[r2SCAN] antifluorite dicalcium stannide: cell volume per atom = 36 Å^3/atom
[r2SCAN+rVV10] TaCsTe3 [P6_3/mmc]: cell volume per atom = 36 Å^3/atom